Calculated properties

formula	space group	method	result
Ge4 La1 Pr1 Pt4 Sc2	C2/m	DFT-PBEsol	average distance d_avg from La to the 14 nearest atoms 3.292 Å; average distance d_avg from Pr to the 14 nearest atoms 3.278 Å
LaY3Ru4Pb4Si4	Cm	DFT-r2SCAN	average distance d_avg from La to the 14 nearest atoms 3.336 Å; average distance d_avg from Y to the 14 nearest atoms 3.295 Å